{"formula": "Ag1 As1 La1", "sg": "#194", "xc": "r2SCAN", "compression modulus [GPa]": 80}
{"formula": "Fe4 Ta1 V1", "sg": "#216", "xc": "r2SCAN+SOC", "spin magnetization [T]": 0.85}